Relaxed structures from a DFT study of CH3CH2CHC adsorbed on Ir(100)

They can include metastable forms and reference structures, such as a clean host or a free molecule. Learned potentials proposed many of the starting structures, and made any amorphous part.

A slab (C4H6Ir80), relaxed in rev-vdW-DF2 with the first 48 atoms held:
90
Lattice="10.9144 0 0 0 10.9144 0 0 0 25" pbc="T T F"
Ir 0 0 6
Ir 2.729 0 6
Ir 5.457 0 6
Ir 8.186 0 6
Ir 0 2.729 6
Ir 2.729 2.729 6
Ir 5.457 2.729 6
Ir 8.186 2.729 6
Ir 0 5.457 6
Ir 2.729 5.457 6
Ir 5.457 5.457 6
Ir 8.186 5.457 6
Ir 0 8.186 6
Ir 2.729 8.186 6
Ir 5.457 8.186 6
Ir 8.186 8.186 6
Ir 1.364 1.364 7.929
Ir 4.093 1.364 7.929
Ir 6.822 1.364 7.929
Ir 9.55 1.364 7.929
Ir 1.364 4.093 7.929
Ir 4.093 4.093 7.929
Ir 6.822 4.093 7.929
Ir 9.55 4.093 7.929
Ir 1.364 6.822 7.929
Ir 4.093 6.822 7.929
Ir 6.822 6.822 7.929
Ir 9.55 6.822 7.929
Ir 1.364 9.55 7.929
Ir 4.093 9.55 7.929
Ir 6.822 9.55 7.929
Ir 9.55 9.55 7.929
Ir 0 0 9.859
Ir 2.729 0 9.859
Ir 5.457 0 9.859
Ir 8.186 0 9.859
Ir 0 2.729 9.859
Ir 2.729 2.729 9.859
Ir 5.457 2.729 9.859
Ir 8.186 2.729 9.859
Ir 0 5.457 9.859
Ir 2.729 5.457 9.859
Ir 5.457 5.457 9.859
Ir 8.186 5.457 9.859
Ir 0 8.186 9.859
Ir 2.729 8.186 9.859
Ir 5.457 8.186 9.859
Ir 8.186 8.186 9.859
Ir 1.363 1.361 11.814
Ir 4.103 1.352 11.807
Ir 6.829 1.365 11.82
Ir 9.556 1.371 11.831
Ir 1.368 4.098 11.771
Ir 4.099 4.085 11.816
Ir 6.82 4.092 11.826
Ir 9.546 4.092 11.815
Ir 1.357 6.829 11.816
Ir 4.081 6.809 11.837
Ir 6.814 6.817 11.823
Ir 9.54 6.829 11.811
Ir 4.089 9.543 11.823
Ir 6.82 9.549 11.814
Ir 1.365 9.55 11.825
Ir 9.55 9.557 11.819
Ir 2.732 0.006 13.634
Ir 5.452 2.721 13.635
Ir 8.184 2.728 13.643
Ir 5.458 5.451 13.645
Ir 8.189 5.46 13.635
Ir 2.724 8.19 13.646
Ir 5.46 8.187 13.642
Ir 8.185 8.188 13.639
Ir 10.905 8.187 13.633
Ir 0.001 10.913 13.643
Ir 5.459 10.913 13.64
Ir 8.184 10.912 13.641
Ir 0.019 2.749 13.704
Ir 2.711 2.724 13.664
Ir 10.906 5.44 13.661
Ir 2.735 5.468 13.746
C 1.394 4.092 14.703
C 2.061 4.767 15.781
H 2.918 4.251 16.236
H 0.491 6.171 16.2
H 2.595 7.531 16.287
C 1.394 5.764 16.694
C 2.312 6.895 17.148
H 1.041 5.195 17.576
H 3.243 6.507 17.588
H 1.813 7.532 17.891

A slab (C4H6Ir80), relaxed in rev-vdW-DF2 with the first 48 atoms held:
90
Lattice="10.9144 0 0 0 10.9144 0 0 0 25" pbc="T T F"
Ir 0 0 6
Ir 2.729 0 6
Ir 5.457 0 6
Ir 8.186 0 6
Ir 0 2.729 6
Ir 2.729 2.729 6
Ir 5.457 2.729 6
Ir 8.186 2.729 6
Ir 0 5.457 6
Ir 2.729 5.457 6
Ir 5.457 5.457 6
Ir 8.186 5.457 6
Ir 0 8.186 6
Ir 2.729 8.186 6
Ir 5.457 8.186 6
Ir 8.186 8.186 6
Ir 1.364 1.364 7.929
Ir 4.093 1.364 7.929
Ir 6.822 1.364 7.929
Ir 9.55 1.364 7.929
Ir 1.364 4.093 7.929
Ir 4.093 4.093 7.929
Ir 6.822 4.093 7.929
Ir 9.55 4.093 7.929
Ir 1.364 6.822 7.929
Ir 4.093 6.822 7.929
Ir 6.822 6.822 7.929
Ir 9.55 6.822 7.929
Ir 1.364 9.55 7.929
Ir 4.093 9.55 7.929
Ir 6.822 9.55 7.929
Ir 9.55 9.55 7.929
Ir 0 0 9.859
Ir 2.729 0 9.859
Ir 5.457 0 9.859
Ir 8.186 0 9.859
Ir 0 2.729 9.859
Ir 2.729 2.729 9.859
Ir 5.457 2.729 9.859
Ir 8.186 2.729 9.859
Ir 0 5.457 9.859
Ir 2.729 5.457 9.859
Ir 5.457 5.457 9.859
Ir 8.186 5.457 9.859
Ir 0 8.186 9.859
Ir 2.729 8.186 9.859
Ir 5.457 8.186 9.859
Ir 8.186 8.186 9.859
Ir 1.371 1.371 11.816
Ir 4.103 1.372 11.811
Ir 6.829 1.36 11.824
Ir 9.563 1.352 11.838
Ir 1.364 4.093 11.825
Ir 4.093 4.1 11.819
Ir 6.823 4.091 11.814
Ir 9.553 4.086 11.822
Ir 1.366 6.818 11.814
Ir 4.088 6.827 11.83
Ir 6.814 6.822 11.82
Ir 9.54 6.809 11.807
Ir 4.097 9.549 11.814
Ir 6.823 9.549 11.826
Ir 9.544 9.542 11.816
Ir 1.36 9.556 11.771
Ir 5.454 0.003 13.635
Ir 0.006 2.732 13.644
Ir 2.736 2.729 13.634
Ir 5.458 2.73 13.64
Ir 8.184 2.731 13.642
Ir 2.728 5.456 13.642
Ir 5.459 5.455 13.641
Ir 8.184 5.456 13.639
Ir 10.911 5.463 13.634
Ir 5.458 8.185 13.643
Ir 8.191 8.178 13.635
Ir 8.184 10.908 13.645
Ir 0.018 8.181 13.663
Ir 2.71 8.205 13.703
Ir 2.738 10.896 13.66
Ir 10.906 0.014 13.753
C 1.339 9.55 14.699
C 0.662 10.216 15.776
H 2.105 0.852 16.149
H 10.735 9.681 16.237
C 1.343 0.277 16.704
H 0.6 1.001 17.078
H 2.767 9.747 17.502
C 1.998 10.441 17.872
H 1.258 9.86 18.44
H 2.477 0.236 18.561

A slab (C4H6Ir80), relaxed in rev-vdW-DF2 with the first 48 atoms held:
90
Lattice="10.9144 0 0 0 10.9144 0 0 0 25" pbc="T T F"
Ir 0 0 6
Ir 2.729 0 6
Ir 5.457 0 6
Ir 8.186 0 6
Ir 0 2.729 6
Ir 2.729 2.729 6
Ir 5.457 2.729 6
Ir 8.186 2.729 6
Ir 0 5.457 6
Ir 2.729 5.457 6
Ir 5.457 5.457 6
Ir 8.186 5.457 6
Ir 0 8.186 6
Ir 2.729 8.186 6
Ir 5.457 8.186 6
Ir 8.186 8.186 6
Ir 1.364 1.364 7.929
Ir 4.093 1.364 7.929
Ir 6.822 1.364 7.929
Ir 9.55 1.364 7.929
Ir 1.364 4.093 7.929
Ir 4.093 4.093 7.929
Ir 6.822 4.093 7.929
Ir 9.55 4.093 7.929
Ir 1.364 6.822 7.929
Ir 4.093 6.822 7.929
Ir 6.822 6.822 7.929
Ir 9.55 6.822 7.929
Ir 1.364 9.55 7.929
Ir 4.093 9.55 7.929
Ir 6.822 9.55 7.929
Ir 9.55 9.55 7.929
Ir 0 0 9.859
Ir 2.729 0 9.859
Ir 5.457 0 9.859
Ir 8.186 0 9.859
Ir 0 2.729 9.859
Ir 2.729 2.729 9.859
Ir 5.457 2.729 9.859
Ir 8.186 2.729 9.859
Ir 0 5.457 9.859
Ir 2.729 5.457 9.859
Ir 5.457 5.457 9.859
Ir 8.186 5.457 9.859
Ir 0 8.186 9.859
Ir 2.729 8.186 9.859
Ir 5.457 8.186 9.859
Ir 8.186 8.186 9.859
Ir 1.37 1.36 11.823
Ir 4.105 1.352 11.838
Ir 6.829 1.37 11.819
Ir 9.559 1.37 11.813
Ir 1.366 4.091 11.813
Ir 4.095 4.086 11.821
Ir 6.821 4.093 11.821
Ir 9.549 4.097 11.819
Ir 1.357 6.821 11.82
Ir 4.083 6.81 11.807
Ir 6.824 6.817 11.811
Ir 9.546 6.827 11.829
Ir 1.366 9.548 11.826
Ir 4.087 9.545 11.817
Ir 9.554 9.549 11.815
Ir 6.817 9.555 11.771
Ir 10.912 0.003 13.635
Ir 0.001 2.729 13.64
Ir 2.726 2.73 13.641
Ir 5.46 2.734 13.642
Ir 8.192 2.736 13.634
Ir 0.001 5.454 13.64
Ir 2.727 5.456 13.639
Ir 5.454 5.461 13.632
Ir 8.184 5.458 13.641
Ir 0.001 8.185 13.643
Ir 2.734 8.178 13.634
Ir 2.726 10.908 13.645
Ir 5.476 8.18 13.655
Ir 8.165 8.198 13.703
Ir 8.189 10.883 13.67
Ir 5.447 0.016 13.76
C 6.815 9.573 14.71
C 6.057 10.145 15.791
H 7.623 1.786 15.996
H 5.198 9.546 16.125
H 8.649 0.374 16.387
C 7.787 0.972 16.728
C 6.539 0.126 16.912
H 5.688 0.759 17.218
H 8.07 1.447 17.68
H 6.703 10.348 17.763

A slab (C4H6Ir80), relaxed in rev-vdW-DF2 with the first 48 atoms held:
90
Lattice="10.9144 0 0 0 10.9144 0 0 0 25" pbc="T T F"
Ir 0 0 6
Ir 2.729 0 6
Ir 5.457 0 6
Ir 8.186 0 6
Ir 0 2.729 6
Ir 2.729 2.729 6
Ir 5.457 2.729 6
Ir 8.186 2.729 6
Ir 0 5.457 6
Ir 2.729 5.457 6
Ir 5.457 5.457 6
Ir 8.186 5.457 6
Ir 0 8.186 6
Ir 2.729 8.186 6
Ir 5.457 8.186 6
Ir 8.186 8.186 6
Ir 1.364 1.364 7.929
Ir 4.093 1.364 7.929
Ir 6.822 1.364 7.929
Ir 9.55 1.364 7.929
Ir 1.364 4.093 7.929
Ir 4.093 4.093 7.929
Ir 6.822 4.093 7.929
Ir 9.55 4.093 7.929
Ir 1.364 6.822 7.929
Ir 4.093 6.822 7.929
Ir 6.822 6.822 7.929
Ir 9.55 6.822 7.929
Ir 1.364 9.55 7.929
Ir 4.093 9.55 7.929
Ir 6.822 9.55 7.929
Ir 9.55 9.55 7.929
Ir 0 0 9.859
Ir 2.729 0 9.859
Ir 5.457 0 9.859
Ir 8.186 0 9.859
Ir 0 2.729 9.859
Ir 2.729 2.729 9.859
Ir 5.457 2.729 9.859
Ir 8.186 2.729 9.859
Ir 0 5.457 9.859
Ir 2.729 5.457 9.859
Ir 5.457 5.457 9.859
Ir 8.186 5.457 9.859
Ir 0 8.186 9.859
Ir 2.729 8.186 9.859
Ir 5.457 8.186 9.859
Ir 8.186 8.186 9.859
Ir 1.364 1.363 11.842
Ir 4.09 1.361 11.819
Ir 6.819 1.362 11.819
Ir 9.556 1.353 11.833
Ir 1.364 4.092 11.81
Ir 4.094 4.089 11.81
Ir 6.818 4.092 11.812
Ir 9.544 4.089 11.807
Ir 1.363 6.824 11.811
Ir 4.095 6.827 11.809
Ir 6.818 6.824 11.813
Ir 9.542 6.825 11.807
Ir 1.366 9.55 11.838
Ir 4.088 9.556 11.82
Ir 6.818 9.552 11.819
Ir 9.555 9.562 11.831
Ir 5.45 0.001 13.639
Ir 8.155 -0.001 13.644
Ir 5.46 2.736 13.639
Ir 8.179 2.738 13.637
Ir 2.737 2.762 13.64
Ir 10.903 2.763 13.635
Ir 2.727 5.459 13.631
Ir 5.454 5.458 13.633
Ir 8.185 5.458 13.632
Ir 10.913 5.459 13.63
Ir 2.735 8.155 13.64
Ir 5.459 8.18 13.64
Ir 8.18 8.179 13.638
Ir 10.902 8.158 13.631
Ir 2.807 0 13.774
Ir 10.795 10.907 13.795
C 1.489 0.045 15.078
C 0.413 0.045 15.964
H 0.229 2.17 16.232
H 8.793 1.237 16.31
H 0.177 9.987 16.423
C -0.001 1.243 16.793
C 9.444 1.205 17.2
H 0.641 1.253 17.694
H 9.207 0.287 17.758
H 9.197 2.068 17.833

A slab (C4H6Ir80), relaxed in rev-vdW-DF2 with the first 48 atoms held:
90
Lattice="10.9144 0 0 0 10.9144 0 0 0 25" pbc="T T F"
Ir 0 0 6
Ir 2.729 0 6
Ir 5.457 0 6
Ir 8.186 0 6
Ir 0 2.729 6
Ir 2.729 2.729 6
Ir 5.457 2.729 6
Ir 8.186 2.729 6
Ir 0 5.457 6
Ir 2.729 5.457 6
Ir 5.457 5.457 6
Ir 8.186 5.457 6
Ir 0 8.186 6
Ir 2.729 8.186 6
Ir 5.457 8.186 6
Ir 8.186 8.186 6
Ir 1.364 1.364 7.929
Ir 4.093 1.364 7.929
Ir 6.822 1.364 7.929
Ir 9.55 1.364 7.929
Ir 1.364 4.093 7.929
Ir 4.093 4.093 7.929
Ir 6.822 4.093 7.929
Ir 9.55 4.093 7.929
Ir 1.364 6.822 7.929
Ir 4.093 6.822 7.929
Ir 6.822 6.822 7.929
Ir 9.55 6.822 7.929
Ir 1.364 9.55 7.929
Ir 4.093 9.55 7.929
Ir 6.822 9.55 7.929
Ir 9.55 9.55 7.929
Ir 0 0 9.859
Ir 2.729 0 9.859
Ir 5.457 0 9.859
Ir 8.186 0 9.859
Ir 0 2.729 9.859
Ir 2.729 2.729 9.859
Ir 5.457 2.729 9.859
Ir 8.186 2.729 9.859
Ir 0 5.457 9.859
Ir 2.729 5.457 9.859
Ir 5.457 5.457 9.859
Ir 8.186 5.457 9.859
Ir 0 8.186 9.859
Ir 2.729 8.186 9.859
Ir 5.457 8.186 9.859
Ir 8.186 8.186 9.859
Ir 1.366 1.361 11.814
Ir 4.088 1.37 11.83
Ir 6.814 1.365 11.82
Ir 9.54 1.352 11.807
Ir 1.36 4.098 11.771
Ir 4.097 4.091 11.814
Ir 6.823 4.092 11.826
Ir 9.544 4.085 11.816
Ir 1.371 6.828 11.816
Ir 4.103 6.829 11.811
Ir 6.829 6.817 11.824
Ir 9.563 6.809 11.838
Ir 6.823 9.548 11.814
Ir 9.553 9.543 11.822
Ir 1.364 9.55 11.825
Ir 4.093 9.557 11.819
Ir 10.911 0.006 13.634
Ir 5.458 2.728 13.643
Ir 8.191 2.72 13.635
Ir 5.454 5.46 13.635
Ir 8.184 5.45 13.645
Ir 0.006 8.189 13.644
Ir 2.736 8.187 13.634
Ir 5.458 8.188 13.64
Ir 8.184 8.188 13.642
Ir 2.728 10.913 13.642
Ir 5.459 10.912 13.641
Ir 8.184 10.913 13.639
Ir 0.018 2.724 13.663
Ir 2.71 2.748 13.703
Ir 2.738 5.438 13.66
Ir 10.906 5.471 13.753
C 1.339 4.092 14.699
C 0.663 4.76 15.776
H 2.108 6.308 16.147
H 10.735 4.226 16.237
C 1.343 5.737 16.703
H 0.602 6.464 17.073
H 2.763 4.291 17.508
C 1.995 4.988 17.874
H 1.251 4.41 18.442
H 2.473 5.699 18.562
